Computed values

- Zr$_{6}$Zn$_{5}$In intermetallic in #71: r2SCAN partial DOS of Zr 4d states at E$_{F}$ per eV and Zr atom 0.87, partial DOS of Zn 3d states at E$_{F}$ per eV and Zn atom 0.011, partial DOS of In 5s states at E$_{F}$ per eV and In atom 0.018, partial DOS of In 5p states at E$_{F}$ per eV and In atom 0.17
- sodium manganese chromium fluoride NaMn$_{2}$CrF$_{8}$ in #65: HSE06 calculated direct gap E$_{g}$^dir 3.94 eV